First-principles data

When a substitutional chlorine impurity (Cl_O) in low-density (5.24 g cm⁻³) amorphous InGaZnO$_4$ (O site, originally CN = 3 with r(O–Ga) = 1.84, 1.84 Å and r(O–Zn) = 2.04 Å) is calculated with HSE06 hybrid DFT (remark: a learned potential made the glass; not checked against measurements; one site in one model), the transition level below conduction band (+1/-1) is -0.73 eV.